First-principles data

Calculations on the zirconium–zirconium complex (Zr_Hf–Zr_Hf) in polar orthorhombic hafnium oxide (space group Pca2_1) (charge -1, spin 1/2, about C1 symmetry, nucleus: Hf with 7 O at 2.04 to 2.27 Å, 3.52 Å from the atom with the most spin) with r2SCAN on HSE06 geometries (remark: hardly checked against measurements for such a metal; the electron may be partly the host's own; the isotropic part lacks core polarization) yield an isotropic component of the ¹⁷⁷Hf hyperfine tensor of 10.9 MHz and a ¹⁷⁷Hf dipolar HFC A_dip (A∥ = A_iso + 2A_dip) of 0.32 MHz.